Calculated properties

compound, symmetry, method, change in cohesive energy on going from DFT to auxiliary-field QMC [eV/atom]
keutschite (Cu2AgAsS4), -, AFQMC on cohesion (against r²SCAN+rVV10), -0.17
Zr2PbBaO6, R3, AFQMC on cohesion (against r²SCAN), 0.11
CaLi4SeI4, P3m1, AFQMC on cohesion (against r²SCAN), 0.10
AlLi2BO4, I-4, AFQMC on cohesion (against r²SCAN), 0.01
BeB2O4, P2_1/m, AFQMC on cohesion (against r²SCAN), -0.09
InZn2AsN4, I-42m, AFQMC on cohesion (against r²SCAN), 0.08
InGeSbO6, P312, AFQMC on cohesion (against r²SCAN), 0.01
YScB2O6, R-3, AFQMC on cohesion (against r²SCAN), -0.01
Ca2SbN3, C2/m, AFQMC on cohesion (against r²SCAN), -0.07
Mg3Rb2GeP4, C222, AFQMC on cohesion (against r²SCAN+rVV10), -0.12
Mg3GaN3, C2/m, AFQMC on cohesion (against r²SCAN), -0.01
Ga2Mg2CaN4, Cm, AFQMC on cohesion (against r²SCAN), -0.01